Simulation summary

1. Ge₂SiC (#115), under 12 GPa pressure: MACE-MPA-0 (machine-learned potential) (remark: doubtful: it relaxed to a cell whose proportions differ from the given one's by over 8%) volume 15.0 Å^3/atom
2. CrV₃Zr₄Ge₄ (#12), under 15 GPa pressure: optPBE-vdW volume 15.6 Å^3/atom
3. PtSnS₃Te (#6): r²SCAN+rVV10 volume 23.3 Å^3/atom
4. NiVTi₂ (#123): GGA-PBEsol volume 13.8 Å^3/atom
5. AlGa₃Ca (#107), under 4 GPa pressure: r²SCAN+D4 volume 18.8 Å^3/atom
6. SnCu₂Au₂ (#107): r²SCAN-L volume 16.9 Å^3/atom
7. Ti4FeZn (P4/mmm): SevenNet-0 (machine-learned potential) (remark: doubtful: it relaxed to a cell whose proportions differ from the given one's by over 8%) volume 15.5 Å^3/atom
8. AuNi₂Pt₃ (#123): r²SCAN (remark: doubtful) volume 14.2 Å^3/atom
9. Pd₂Ba (#191): GGA-PBEsol volume 24.9 Å^3/atom
10. Si₆GeCSn₄ (#5): r²SCAN volume 22.7 Å^3/atom
11. Y₂SSe₂ (#71): WC volume 26.8 Å^3/atom
12. Al₃Zn₂ (#166): SevenNet-0 (machine-learned potential) volume 16.2 Å^3/atom